We ran r²SCAN-D4//ωB97X-D3(BJ) on the gas-phase ion-pair formation e⁻ + CuCl(PMe3) → Cu(PMe3)⁺ + Cl⁻ + e⁻ (remark: not checked against measurements) and found that its 0 K thermochemical threshold energy is 6.94 eV.
We ran r²SCAN+rVV10 on ZnMe2 adsorbed on bare wurtzite ZnO(10-10) (coverage 0.75 per nm², intact) (remark: at best metastable, as a reacted form is lower in r2SCAN+rVV10) and found that its minimum C-Zn distance between adsorbate C and surface Zn is 2.23 angstrom, its minimum Zn-O distance between adsorbate Zn and surface O is 2.00 angstrom, its largest adsorption-induced change in Zn-C bond length is 0.145 angstrom and its largest adsorption-induced change in C-H bond length is 0.016 angstrom.